DFT results

a-InGaZnO₄, O atom (bonded to 1 Ga and 2 Zn; 3.00 Å from the defect) at an O vacancy holding one H (charge +1; as H on metal; the missing O was bonded to 1 In, 1 Ga and 2 Zn; nearest metals Zn at 2.1 Å, Ga at 2.1 Å, In at 2.1 Å, Zn at 2.3 Å and Zn at 3.3 Å) / r2SCAN (remark: not checked against measurements; a learned potential made the glass; without the cell's charged background, about 0.2 eV higher per unit of positive charge; with the core hole its sign may differ) / O 1s XPS binding energy shift (initial-state approximation) referenced to the mean of all O sites in the defect-free film: -0.39 eV / O 1s binding energy shift in the initial-state approximation, relative to the same atom without the defect: 0.15 eV